DFT results

crystal & case & theory & remark & result \\
\hline
amorphous HfO$_2$ with 6.7 OH groups/nm² & surface O atom (bonded to 2 Hf, and to Hf of the adsorbate; 1.4 Å below the adsorbate-free surface's top heavy atom) beside the adsorbed product of the step O-Hf(NEtMe)3* + H2O → O-Hf(NEtMe)2(OH)* + HNEtMe (earlier: Hf(NEtMe)4 binds at O-H and loses NEtMe as HNEtMe), surface concentration Γ = 0.84 nm⁻² & HSE06 ΔSCF on r2SCAN+rVV10 geometries & its lab check passed, but had no case like this; one small patch, and a learned potential made the glass; the product may have lower forms & O 1s binding energy (referenced to the vacuum level of the adsorbate-free surface, calibrated to one measured line) 534.48 eV; O 1s core-level shift with respect to the substrate line 0.13 eV \\
hydroxyl-covered anatase TiO$_2$(001) with a terminal OH density of 4.7 × 10¹⁴ cm⁻² & surface O atom (bonded to H and Ti, and to Al of the adsorbate; donating an H bond to O; level with the adsorbate-free surface's top heavy atom) beside the adsorbed product of the step O-H* + AlCl3 → O-AlCl2* + HCl, surface concentration Γ = 0.78 nm⁻² & PBEsol ΔSCF on r2SCAN+rVV10 geometries & its lab check passed, but had no case like this; the real surface's full reconstruction is left out; the product may have lower forms & O 1s binding energy (referenced to the vacuum level of the adsorbate-free surface, calibrated to one measured line) 537.72 eV; O 1s core-level shift with respect to the substrate line 2.03 eV \\
(3OH + H$_2$O)/AlN(0001) with one adsorbate on each top-layer Al & O atom (in C2H3O2; bonded to C, and to Al of the surface) of reacted acetic acid (split into C2H3O2 (on Al) and H (on O)), surface concentration Γ = 1.00 nm⁻² & r2SCAN ΔSCF on r2SCAN+rVV10 geometries & its lab check passed, but had no case like this; the slab has an unscreened polarization field; the surface is metastable, as it has a lower form; the slab's own field lowers the top's lines by roughly 0.55 eV against the substrate's; other products may be lower & O 1s binding energy (referenced to the vacuum level of the adsorbate-free surface, calibrated to one measured line) 537.33 eV \\
H–Si(111) (one Si–H bond per top-layer atom) & O atom (in ClOS; bonded to S, and to Si of the surface) of reacted SOCl2 (split into ClOS (on Si) and Cl (on Si)), surface concentration Γ = 0.87 nm⁻² & PBEsol ΔSCF on r2SCAN+rVV10 geometries & its lab check passed, but had no case like this; other products may be lower & O 1s binding energy (referenced to the vacuum level of the adsorbate-free surface, calibrated to one measured line) 536.78 eV \\
hydroxylated alpha-phase Al$_2$O$_3$ (0001) with 15.3 × 10¹⁴ bridging OH groups per cm² & O atom (in a molecule with no bond to the surface; bonded to C and Hf; accepting an H bond from O) of intact adsorbed Hf(MeCp)2Me(OMe), surface concentration Γ = 0.73 nm⁻² & r2SCAN ΔSCF on r2SCAN+rVV10 geometries & its lab check passed, but had no case like this & O 1s binding energy (referenced to the vacuum level of the adsorbate-free surface, calibrated to one measured line) 535.58 eV; O 1s core-level shift with respect to the substrate line 1.34 eV; initial-state O 1s chemical shift referenced to the substrate signal 1.39 eV; O 1s core-level shift from the substrate line (final-state part only) -0.05 eV \\
hydroxylated hexagonal La2O3(0001), with 10.0 OH per nm² & surface O atom (bonded to 3 La, and to In of the adsorbate; 0.8 Å below the adsorbate-free surface's top heavy atom) beside the adsorbed product of the step O-H* + InMe3 → O-InMe2* + CH4, coverage 0.83 per nm² & PBEsol ΔSCF on r2SCAN+rVV10 geometries & its lab check passed, but had no case like this; one of several forms of this termination; the surface is metastable, as it has a lower form; the product may have lower forms; a little less sure, as it converged slowly & O 1s binding energy (referenced to the vacuum level of the adsorbate-free surface, calibrated to one measured line) 532.84 eV \\
rutile SnO$_2$(110) bearing terminal and bridging OH at 4.7 and 4.7 nm⁻² respectively & surface O atom (bonded to Sn, and to Sn of the adsorbate; 0.1 Å above the adsorbate-free surface's top heavy atom) beside the adsorbed product of the step O-H* + O-Sn(NMe2)3* → (O)2Sn(NMe2)2* + HNMe2 (earlier: Sn(NMe2)4 binds at O-H and loses NMe2 as HNMe2), surface concentration Γ = 0.78 nm⁻² & r2SCAN ΔSCF on r2SCAN+rVV10 geometries & its lab check passed, but had no case like this; the product may have lower forms & O 1s binding energy (referenced to the vacuum level of the adsorbate-free surface, calibrated to one measured line) 535.55 eV; O 1s core-level shift with respect to the substrate line -0.46 eV; initial-state O 1s chemical shift referenced to the substrate signal -0.55 eV; O 1s core-level shift from the substrate line (final-state part only) 0.09 eV \\
OH-terminated α-cristobalite SiO$_2$(101) bearing 4.9 single Si–OH groups per square nanometer & O atom (in C4FeO4; bonded to C; O-C 1.15 Å; one of 2 alike) of the adsorbed product of the step Fe(CO)5 → Fe(CO)4* + CO, surface concentration Γ = 0.61 nm⁻² & r2SCAN ΔSCF on r2SCAN+rVV10 geometries & its lab check passed, but had no case like this; the product may have lower forms; less sure, as electrons probably drifted into a level that the hole pulls down & O 1s binding energy (referenced to the vacuum level of the adsorbate-free surface, calibrated to one measured line) 538.56 eV; O 1s core-level shift with respect to the substrate line 0.59 eV; O 1s core-level shift from the substrate line (final-state part only) -0.46 eV \\